According to r²SCAN+SOC, holes in Mg3Si9B36C (space group R3m) (remark: The undoped crystal's own electrons and holes change the coefficient by 10 μV/K or more up to 10¹⁸ per cm³ at 900 K, and the second set's often at heavier doping and lower temperature too. Those values hang on the gap, and on giving electrons and holes the same relaxation time. r2SCAN usually makes a gap too narrow. HSE06 gives these bands a gap of 1.64 eV) has a thermopower S with 1e+18 carriers/cm³ at 900 K of 659 uV/K, a thermopower S with 1e+19 carriers/cm³ at 900 K of 515 uV/K, a thermopower S with 1e+20 carriers/cm³ at 900 K of 318 uV/K and a thermopower S with 1e+21 carriers/cm³ at 900 K of 137 uV/K.

At the PBEsol+SOC level, PtBaAs2 (space group Cmcm) shows a ħΩ_p of 3.7 eV, a Fermi velocity v_F (rms) of 0.59 ×10⁶ m/s, an electronic density of states N(E_F) for both spin directions of 0.33 per eV per atom, an electron-phonon interaction constant λ_el-ph of 0.51, an electron-phonon coupling parameter for transport of 0.50 and a phonon energy at which the cumulative transport electron-phonon coupling reaches half its total of 11 meV.

According to HSE06+SOC, CB electrons in Sn2Bi2Se5 (space group P-3m1) has a peak τ-scaled power factor σS²/τ at room temperature of 2.3 ×10¹⁰ W/(m K² s), a peak τ-scaled power factor σS²/τ at 600 K of 6.1 ×10¹⁰ W/(m K² s) and a peak τ-scaled power factor σS²/τ at 900 K of 17 ×10¹⁰ W/(m K² s).

According to r2SCAN, AlZnAgF6 (space group P-31c) (at 300 K) has a median speed of the phonons responsible for heat conduction along the hardest heat-flow direction of 1.3 km/s and a median relaxation time of heat-carrying phonons along the lowest-κ direction of 3.8 ps.